DFT results

At the r²SCAN+rVV10 level, Hg₂GeSe₄ (space group I-4, tetragonal) shows a theoretical density of 7.09 g/cc, an energy above the convex hull of competing phases of -15 meV atom⁻¹ and a cohesive energy per atom of 2.61 eV per atom. Measurements on it find a density of 7.241 g/cm³ (low-temperature tetragonal, 150 K, calculated from lattice parameters, X-ray).
According to r²SCAN+U, AgFePdF₆ (space group R3, rhombohedral) has a theoretical density of 5.00 g/cc and an energy above the convex hull of competing phases of 19 meV atom⁻¹.
At the DFT-r2SCAN level, Ba₂CaMgSn₂ (space group P-4m2, tetragonal) shows a theoretical density of 4.43 g/cc, an energy above the convex hull of competing phases of 6 meV atom⁻¹ and a cohesive energy per atom of 3.15 eV per atom.
At the r²SCAN+D4 level, WTe₂Cl₄ (space group Cm, monoclinic) shows a theoretical density of 4.64 g/cc and an energy above the convex hull of competing phases of 88 meV atom⁻¹.
At the DFT-r2SCAN level, Ac₂CoReO₆ (space group P2₁/c, monoclinic) shows a theoretical density of 9.98 g/cc, an energy above the convex hull of competing phases of 87 meV atom⁻¹ and a cohesive energy per atom of 6.23 eV per atom.
At the DFT-r2SCAN level, PbF3 (space group P42/mcm) shows a theoretical density of 6.91 g/cc and a cohesive energy per atom of 3.66 eV per atom.
At the DFT-PBE level, Cs₅GdTe₄ (space group I-4, tetragonal) shows a theoretical density of 3.44 g/cc, an energy above the convex hull of competing phases of 53 meV atom⁻¹ and a cohesive energy per atom of 2.83 eV per atom.
At the DFT-PBE level, Zr4Ru5Rh2As6 (space group I-4m2) shows a theoretical density of 9.20 g/cc, a cohesive energy per atom of 5.88 eV per atom and a total density of states (TDOS) at EF of 0.37 per eV per atom.
At the DFT-r2SCAN level, LaPt₂Sn₂ (space group P2₁/m, monoclinic) shows a theoretical density of 10.51 g/cc, an energy above the convex hull of competing phases of 152 meV atom⁻¹, a cohesive energy per atom of 5.20 eV per atom and a total density of states (TDOS) at EF of 0.40 per eV per atom.
At the r²SCAN+U level, spinel CoMn₂O₄ shows a theoretical density of 5.07 g/cc and an energy above the convex hull of competing phases of -26 meV atom⁻¹.
According to DFT-r2SCAN, V4C3 (space group Pm-3m) has a theoretical density of 5.76 g/cc, an energy above the convex hull of competing phases of 207 meV atom⁻¹, a cohesive energy per atom of 6.37 eV per atom and a total density of states (TDOS) at EF of 0.63 per eV per atom.
At the DFT-r2SCAN level, RbNaSn2 (space group P21/c) shows a theoretical density of 3.51 g/cc, an energy above the convex hull of competing phases of 29 meV atom⁻¹ and a cohesive energy per atom of 2.39 eV per atom.